Computed values

formula	symmetry	case	method	remark	result
MgF2(110) slab	-	reaction Mg(NMe2)* + F* + Ga(NMe2)3(g) → Mg(NMe2)2* + GaF(NMe2)2(g) at a top Mg atom (originally bonded to 5 F), lateral cell area of 1.58 nm²	rev-vdW-DF2//r²SCAN+rVV10	not checked against measurements; a state may be metastable	ligand uptake energy (negative = exothermic) 1.97 eV
Si	Fd-3m	coherent twin boundary on (111), under 3% tensile strain along the plane's normal, counting the work against that constant stress	DFT (r2SCAN)	not checked against measurements	planar fault energy 10.0 mJ/m²
amorphous In-Ga-Zn oxide (In:Ga:Zn = 1:1:2)	-	O atom (bonded to 1 In and 2 Zn; 2.76 Å from the defect) at interstitial H (charge +1; as a hydroxyl; nearest metals Zn at 2.3 Å, Zn at 2.6 Å, Zn at 2.6 Å, In at 2.7 Å and In at 2.8 Å)	LAK on r²SCAN geometries	such values missed their lab check; a learned potential made the glass	¹⁷O quadrupolar coupling constant C_Q 5.11 MHz
AlN(10-10) surface with each top-layer Al capped by one NH2 and each top-layer N by one H	-	band of the N-H stretch of weakly hydrogen-bonded NH bonded to three Al (one mode per cell) at the reacting site before the step N-H* + Hf(NEtMe)4 → N-Hf(NEtMe)3* + HNEtMe, lateral cell size 0.9 nm²	DFT (PBEsol)	not checked against measurements; rough, from few k-points	total in-plane IR intensity per cell (both components added) 290 km/mol
amorphous In-Ga-Zn-O (In:Ga:Zn = 1:3:6)	-	O atom (neighbours Ga at 1.89 Å (which has 3 O), Zn at 1.95 Å (4 O), Zn at 1.98 Å (3 O), Zn at 2.24 Å (5 O); 2.9 Å from the defect) at an O vacancy (charge +1; the missing O was bonded to 2 Ga and 2 Zn; nearest metals Ga at 1.8 Å, Zn at 2.2 Å, Zn at 2.4 Å, Ga at 3.0 Å and Zn at 3.1 Å)	HSE06 on r²SCAN geometries	not checked against measurements; a learned potential made the glass; it may ionize in a larger cell; this form is never the stable one in HSE06	¹⁷O a_iso -89.0 MHz; ¹⁷O hyperfine coupling A_xx (smallest-magnitude principal value) -75.0 MHz; oxygen-17 principal hyperfine parameter A of intermediate magnitude -76.0 MHz; ¹⁷O HFC tensor principal value of greatest magnitude -116 MHz
TiAl2	I41/amd	-	rev-vdW-DF2	not checked against measurements	harmonic formation free energy at 200 °C -0.405 eV/atom; harmonic formation free energy at 300 °C -0.399 eV/atom; harmonic formation free energy at 400 °C -0.392 eV/atom
sublimation Ti2(C4H11N)4(NtBu)2Cl4(s) → Ti2(C4H11N)4(NtBu)2Cl4(g) (C4H11N has SMILES CC(C)(C)N)	-	2 formula units per primitive cell of the P21/c molecular crystal	r²SCAN+rVV10//rev-vdW-DF2	the same calculation in rev-vdW-DF2 missed its lab check on differences between like compounds	E_sub (no ZPE or thermal corrections) 221.0 kJ/mol; latent heat of sublimation at 298 K, estimated by subtracting 2RT from the static energy 216.0 kJ/mol
vacant O site near the boundary between non-crystalline HfO2 and non-crystalline SiO2	-	1.5 Å into the amorphous SiO2 from interface 1, total charge 0, reaction: the O vacancy + H2 → 2 H on its cations	DFT (r2SCAN)	one path at one site in one model; the H2 is bound to the site; not checked against measurements	relative energy of the initial state (zero: separated neutral site and H2 gas molecule) 0.03 eV; energy at the top of the minimum-energy path relative to the unreacted neutral site and isolated H2 0.16 eV; formation energy of the final state from the neutral site and gas-phase H2 -0.67 eV
4H-silicon carbide	-	C(i) defect, 4H polytype, charge 0, Cs symmetry, local vibrational mode: the 3rd highest of 4, mostly of atoms other than the defect's C	DFT (r2SCAN)	the ground state's spin is unsure	modal kinetic energy fraction (one C at 1.36 Å from the defect C) 0.76; normalised kinetic energy distribution (KED) weight of the Si atom contributing more to the mode out of 2 nearby 0.10; mode kinetic energy fraction on the smaller contributor of 2 nearby Si atoms 0.10
gaseous YCl2	-	name: yttrium dichloride	r²SCAN-D4//ωB97X-D3(BJ)	not checked against measurements	ionization energy without geometry relaxation 6.64 eV; IE_ad 6.52 eV; vertical electron affinity 1.14 eV; adiabatic EA 1.19 eV; vertical electron detachment energy of the anion 1.39 eV
HfO2 (polar orthorhombic Pca2₁) doped with Sr on 3.12% of the cation sublattice and charge-balanced by vacancies on 1.56% of O sites	-	ε = 0% (biaxial), (111) film, Hf31SrO63 SQS supercell, uniform P reversal, spacer and polar layers trading places	DFT (r2SCAN)	the same calculation in r2SCAN+rVV10 missed its lab check; another path to the same state is lower; real films switch at far lower fields	E_c,int from the path's maximum slope, forward direction 13.1 MV/cm; intrinsic switching field from the maximum slope of the energy path, backward 11.1 MV/cm
GaAs	F-43m	Zn on Ga's site at the As core of the 90° Shockley partial, Burgers vector 1/6⟨112⟩, line along ⟨110⟩, glide plane (111), core structure: glide set, with the double-period reconstruction, one defect per 16.0 Å of line	DFT (r2SCAN)	-	distance between zinc and its closest atom in the bulk, charge -1 2.43 Å; Löwdin charge of Zn in the bulk, charge state -1 1.26 e
Ni(tmeda)Cl2 + AlH3 → Ni(tmeda)Cl + AlH3Cl with each species adsorbed on Al/Ni-terminated NiAl(110)	-	tmeda: tetramethylethylenediamine	optB88-vdW//rev-vdW-DF2	this method puts whole depositions too far uphill	ΔE_rxn (species adsorbed separately) -1.43 eV
In2S3 monolayer in the α-In2Se3 structural family	-	at -2% biaxial strain, in a form with sixfold metals and the middle anion moved towards a lower metal, on the polar form's lattice	DFT (PBEsol)	not checked against measurements	relative energy (polar phase set to zero) -84.27 meV per 5-atom cell
wurtzite GaN with Sr on 4.17% of the cation sites and Si on 4.17% of the cation sites	-	stress-free, one quasi-random Ga44Sr2Si2N48 cell	hybrid DFT (HSE06)	not checked against measurements	k_t^2 1.6 %
HF2⁻-mediated Mo–O bond scission in the MoO3 model cluster MoO2(OH)-OMoO2OH in water	-	3 extra explicit H2O, [etchant] = 1 M, incoming ligand coordinates to the metal first	ωB97M-V/C-PCM//B3LYP-D4	this method missed its lab check; the change with temperature is unreliable; rough, as its top isn't a saddle; the metal has fewer neighbors than in many solids, so may react far more easily than its film; the metal may hold too few waters; ωB97M-V's barriers on metals are below measured ones; forms with a further bridge, which can be much lower, were left out	log10 k (Eyring, per bond, k in s⁻¹, 80 °C, 1 M etchant) 4.3
gas-phase reaction YCp2(NEtMe) → YCp2 + NEtMe	-	-	a collision-limit estimate on ωB97M-V//PBE0-D3(BJ)	not checked against measurements	log10(k∞,max/s⁻¹) at 200 °C -18.7; log10(k∞,max/s⁻¹) at 300 °C -11.9; log10(k∞,max/s⁻¹) at 400 °C -7.1
elementary step cyclo[CCCHCHCHCH]* + O* -> cyclo[CCCCHCHCH]* + OH* on the Ir(211) surface	-	-	harmonic transition-state theory on r²SCAN+rVV10//rev-vdW-DF2	the same calculation in rev-vdW-DF2 missed its lab check on barriers; the barrier may be too low, as DFT didn't follow the whole path	lg(k_f/s⁻¹) at 200 °C, site-normalised, unit coverages -6.1; lg(k_f/s⁻¹) at 300 °C, site-normalised, unit coverages -2.7; lg(k_f/s⁻¹) at 400 °C, site-normalised, unit coverages -0.4; log10(k_rev/s⁻¹) at 300 °C, per site at unit coverages -2.1
3R-MoS2	R3m	Ge on Mo's site	r²SCAN+rVV10 with HSE06 band edges	-	acceptor level (0/-) above E_v 0.33 eV; acceptor level (0/-) below E_c 1.09 eV; double acceptor level (-/2-) above E_v 0.79 eV; double acceptor level (-/2-) below E_c 0.64 eV
beta-gallium(III) oxide	No. 12	V(O) defect, 4-coordinate O site, mean O–Ga bond length 2.01 Å, spin-only moments 0 μB (charge +2) and 1 μB (charge +1), charge +1 in a higher-lying local minimum	DD-r²SCAN	one charge is never the lowest (negative U); the host also self-traps holes; such barriers missed their lab check, and real ones can be far lower	classical activation energy for hole capture at charge +1, from the CC diagram 2.17 eV
monoclinic zirconium dioxide	No. 14	As(Zr) defect, lowest-energy configuration for each charge state	DD-r²SCAN	not checked against measurements	lowest principal value of the elastic dipole tensor for q = +1, E_F = E_VBM (positive = expansive) -19.9 eV; intermediate principal component of the defect elastic dipole in charge state +1, Fermi energy at the valence-band maximum, positive for a defect that expands the host -6.3 eV; largest principal value of the elastic dipole tensor in charge state +1 with the Fermi level at the VBM (positive for lattice expansion) 3.3 eV
isolated neutral Cr–Ba diatomic system	-	CM-frame energies, classical scattering off the repulsive wall of the lowest electronic state found	scalar-relativistic PBE0	not checked against measurements	diffusion cross-section Q⁽¹⁾ at E = 100 eV 4.45 Å²; diffusion cross-section Q⁽¹⁾ at E = 300 eV 2.78 Å²; diffusion cross-section Q⁽¹⁾ at E = 1000 eV 1.49 Å²; diffusion cross-section Q⁽¹⁾ at E = 3000 eV 0.783 Å²
clean monoclinic HfO2(-111) surface	-	F atom (bonded to C, and to Hf of the surface; one of 2 alike) of intact adsorbed octafluorocyclobutane, adsorbate coverage of 0.76 per nm²	r²SCAN on r²SCAN+rVV10 geometries	-	Q_Bader of F (ground state) -0.67 e; atoms-in-molecules (AIM) charge on F with the core vacancy present and its charge counted 0.04 e; adsorbate's uptake of Bader electrons in response to core ionisation (overstates the charge transfer) 0.08; spread of the F 1s initial-state shifts across like atoms (highest minus lowest) 0.18 eV
gaseous AlMe(SiH3)	-	name: methyl(silyl)aluminium	PBE0-D3(BJ)//ωB97X-D3(BJ)	not checked against measurements	ionization energy without geometry relaxation 7.10 eV; IE_ad 6.27 eV; vertical electron affinity 0.78 eV; adiabatic EA 1.25 eV; vertical electron detachment energy of the anion 1.58 eV